Calculations on sphalerite-type ZnO with Be occupying 25% of the cation sublattice (fully relaxed, single Zn36Be12O48 SQS) with r2SCAN+rVV10 yield a V/N_cation of 20.49 Å3.

Calculations on the gas-phase dissociative electron attachment e⁻ + MoO2Cl2(OMe2) → MoO2Cl(OMe2)⁻ (as loosely held pieces) + Cl with r2SCAN-D4//ωB97X-D3(BJ) (remark: not checked against measurements; a ground state's spin is unsure) yield a thermochemical threshold at 0 K of 2.25 eV.

Calculations on a free-standing ZrO2 slab (parent phase: polar orthorhombic Pca21, orientation: (010), cation layers: 6) (polar axis: c, biaxial strain: +3%, adsorbates: none) with one-shot HSE06 on r2SCAN+rVV10 orbitals and geometries (remark: this method missed its lab check; it may have no barrier to the lower form; only metastable; the k-mesh can miss a band edge) yield an average bulk-referenced IP of the two surfaces of 8.61 eV.

Calculations on a defect pair of boron substituting for carbon and boron substituting for silicon in 3C-CSi in #216 (lowest-energy configuration for each charge state) with r2SCAN meta-GGA (remark: not checked against measurements) yield a minimum eigenvalue of the elastic dipole tensor P(q = +1), electron chemical potential at the VBM (positive for a defect that expands the host) of -4.9 eV, an intermediate principal value of the force dipole tensor (elastic dipole, positive for dilation of the crystal) in the +1 charge state, EF at the valence band top of 0.5 eV and a highest principal component of the elastic dipole tensor, P_max (charge state +1, Fermi level at the valence band maximum, positive for expansion of the host) of 2.5 eV.